Simulation summary

a regular Ge-Ge bond with added NH near the interface of nitrided GeO2 on Ge(001) (z = 1.1 Å into Ge, with z = 0 at interface 2) was studied in HSE06 (remark: one site in one model; one charge is only metastable; a lower structure may be missing; the defect moves or rebonds away from this site; its rebonding leaves an atom further out short of a bond; this method missed its lab check), where its defect level (+2/0) above EV of germanium equals -0.43 eV.